First-principles data

compound & symmetry & case & theory & remark & cell volume per atom [Å^3/atom] \\
\hline
MgScTi & I4mm & - & LAK & - & 21.7 \\
Rb2AuH5 & I4mm & - & WC & - & 19.3 \\
Ga3SbN2 & Cmc21 & - & PET-OMAD-S (machine-learned potential) & - & 15.5 \\
magnesium indium selenide & I$\bar{4}$ & - & DFT-LDA & - & 27.0 \\
BaAu$_{2}$SiO$_{3}$Se & P1 & - & r2SCAN meta-GGA & - & 19.8 \\
Sr$_{2}$LaFeO$_{6}$ & Fm$\bar{3}$m & - & HSEsol & not the ground state & 13.7 \\
VPtGe & P2$_{1}$/m & (100) plane strained biaxially by +3% & DFT (PBEsol) & - & 14.6 \\
ordered Sn$_{0.5}$Ge$_{0.5}$Te$_{2}$ & P$\bar{4}$2c & - & r2SCAN meta-GGA & doubtful: it relaxed to a cell whose proportions differ from the given one's by over 8% & 37.4 \\